{"formula": "SiO2(101) (α-cristobalite, 4.9 single silanols/nm²)", "case": "reaction O-Al(iBu)2* + H → O-Al(iBu)* + isobutane (ligand's removal by a hydrogen atom; following O-H* + Al(iBu)3 → O-Al(iBu)2* + isobutane; the grafted Al is bonded to one O and one OH of the surface), 1.63 nm² supercell", "xc": "r²SCAN+rVV10", "highest occupied level of the slab (after the step, with any gaseous product gone, relative to vacuum) [eV]": -4.24, "lowest unoccupied level of the slab (after the step, with any gaseous product gone, relative to vacuum) [eV]": -2.25, "change in the cell's outward dipole (after the step, with any gaseous product gone, from the surface before the step) [e Å]": 0.05}